First-principles data

* Y3PSb2 (Fmmm): DFT (PBEsol) Debye temperature derived from elastic moduli 304.3 K